DFT results

When Ge replacing Al adjacent to Sc replacing Al in 2H-AlN (charge 0, spin 1/2, about C1 symmetry, nucleus: N with 3 Al at 1.88 to 1.92 Å and 1 Ge at 1.93 Å, 1.93 Å from the atom with the most spin) is calculated with HSE06 hybrid DFT (remark: this charge is never the stable one), the ¹⁴N isotropic hyperfine coupling constant is 51.8 MHz, the nitrogen-14 anisotropic hyperfine parameter (A∥ − a)/2 is 4.61 MHz, the ¹⁴N NQCC is 1.71 MHz, the asymmetry parameter of the electric-field-gradient (EFG) tensor is 0.18, the atomic spin population (Voronoi partitioning) is 0.105 electrons and the l = 0 projected spin population in the atom's PAW sphere is 0.017 electrons.